{"compound": "Li₈TeSe₃O₁₆", "space_group": "P2, No. 3", "method": "PBEsol", "bulk modulus [GPa]": 78}
{"compound": "Hf₂TiV₂S₁₀", "space_group": "P3̄m1, No. 164", "system": "neutral Ti(V), supercell size: 45 atoms", "method": "vdW-DF-C09", "density of states within about 0.4 eV of the Fermi level [states/eV per atom]": 0.351, "spin polarisation near the Fermi level [%]": 60.53, "net spin moment of the cell [μB]": 5.027, "largest spin moment on one atom [μB]": 1.210}